PET-MAD-S 1.6 (machine-learned potential) run on BaSrHgAs₂ (space group P3m1) finished: elastic stiffness constant C44 = 22.66 GPa
MACE-MPA-0 (machine-learned potential) run on RuCoSnAl (space group P4mm) finished: elastic stiffness constant C44 = 81.56 GPa, Poisson's ratio from the Hill-averaged bulk and shear moduli = 0.298, aggregate compressional wave velocity V_P = 5.637 km/s, isotropic aggregate V_S = 3.025 km/s, Debye temperature Θ_D from the average sound velocity = 414.0 K
MACE-MPA-0 (machine-learned potential) run on BaSr₂Ge₃O₉ (space group P4/mmm) finished: elastic stiffness constant C44 = 142.9 GPa, Poisson's ratio from the Hill-averaged bulk and shear moduli = 0.216, aggregate compressional wave velocity V_P = 7.008 km/s, isotropic aggregate V_S = 4.219 km/s, Debye temperature Θ_D from the average sound velocity = 609.7 K
revPBE+D3(BJ) run on β-LiPb (space group Pm-3m) finished: elastic stiffness constant C44 = 18.65 GPa, Poisson's ratio from the Hill-averaged bulk and shear moduli = 0.326, aggregate compressional wave velocity V_P = 2.666 km/s, isotropic aggregate V_S = 1.356 km/s, Debye temperature Θ_D from the average sound velocity = 163.9 K
SevenNet-l3i5 (machine-learned potential) run on InScSe3 (space group R-3c) finished: elastic stiffness constant C44 = 16.44 GPa
SevenNet-l3i5 (machine-learned potential) run on ordered Ga₁.₅Al₀.₅NAs (space group P-4m2) (remark: doubtful: it relaxed to a cell whose proportions differ from the given one's by over 8%) finished: elastic stiffness constant C44 = 43.00 GPa
PET-OMat-S (machine-learned potential) run on Mo₂Ga₃ (space group P4/m) finished: elastic stiffness constant C44 = 75.84 GPa
PET-OMat-S (machine-learned potential) run on HfTa₄W₂C₇ (space group R3m) finished: elastic stiffness constant C44 = 221.3 GPa, Poisson's ratio from the Hill-averaged bulk and shear moduli = 0.252, aggregate compressional wave velocity V_P = 6.220 km/s, isotropic aggregate V_S = 3.581 km/s, Debye temperature Θ_D from the average sound velocity = 529.6 K